First-principles data

| compound | symmetry | theory | result | experiment |
|---|---|---|---|---|
| BiInS3 | P21/m | r²SCAN shifted to the HSE06 gap + SOC | refractive index at 589 nm nearly normal to the bc plane 3.49; n at 589 nm along the indicatrix axis 5° from the crystallographic c axis 3.92; b-axis refractive index at 589 nm 4.02 | - |
| Sm3CuSiS7 | P63 | r²SCAN shifted to the HSE06 gap | ordinary index no at 589 nm (E ⊥ c) 2.75; refractive index at 589 nm for light polarized along c 2.64 | - |
| monoclinic Na2Sm2PaS6 | #12 | r²SCAN+rVV10 shifted to the HSE06 gap | RI (λ = 589 nm, ⊥ ab plane) 2.13; index of refraction along a at a wavelength of 589 nm 2.55; b-axis refractive index at 589 nm 2.58 | - |
| C19H15O2P | P-1 | r²SCAN+rVV10 shifted to the HSE06 gap | RI at 589 nm (vibration direction 51° from a) 1.82; n at 589 nm along the indicatrix axis 40° from the crystallographic c axis 1.92; n(589 nm) at 44° from the b axis 1.99 | - |
| triclinic C9H12N2O3 | #2 | r²SCAN+rVV10 shifted to the HSE06 gap | n at 589 nm along the indicatrix axis 34° from the crystallographic c axis 1.57; n(589 nm) at 48° from the b axis 1.81; n(589 nm) at 44° from the b axis 1.85 | - |
| orthorhombic SrLaCuTeS2 | #63 | r²SCAN+rVV10 shifted to the HSE06 gap | index of refraction along a at a wavelength of 589 nm 2.75; b-axis refractive index at 589 nm 2.63; refractive index at 589 nm for light polarized along c 2.76 | - |
| rhombohedral Tl2RaS2 | #166 | r²SCAN+rVV10 shifted to the HSE06 gap | ordinary index no at 589 nm (E ⊥ c) 2.98; refractive index at 589 nm for light polarized along c 3.01 | - |
| rhombohedral C12H30Cl3CoN6 | #148 | r²SCAN+rVV10 shifted to the HSE06 gap | ordinary index no at 589 nm (E ⊥ c) 1.73; refractive index at 589 nm for light polarized along c 1.69 | - |
| orthorhombic HgBeS2 | #31 | r²SCAN shifted to the HSE06 gap | index of refraction along a at a wavelength of 589 nm 2.70; b-axis refractive index at 589 nm 2.89; refractive index at 589 nm for light polarized along c 2.71 | - |
| double perovskite Sr2NdSbO6 | - | r²SCAN shifted to the HSE06 gap | refractive index at 589 nm nearly normal to the ab plane 1.90; b-axis refractive index at 589 nm 1.91; RI at 589 nm (vibration direction 9° from a) 1.92 | - |
| monoclinic CaMgGe2S6 | #15 | r²SCAN shifted to the HSE06 gap | b-axis refractive index at 589 nm 2.46; RI at 589 nm (vibration direction 33° from a) 2.47; n at 589 nm along the indicatrix axis 22° from the crystallographic c axis 2.57 | - |
| GeSb2Te4 | Pbam | r²SCAN+rVV10 shifted to the HSE06 gap | index of refraction along a at a wavelength of 589 nm 4.53; b-axis refractive index at 589 nm 4.46; refractive index at 589 nm for light polarized along c 4.65 | GeSb2Te4 (amorphous): refractive index = 4.1 (film, at 650 nm); GeSb2Te4 (rock salt, Fm-3m): refractive index = 3.6 (film, at 650 nm, metastable crystalline) |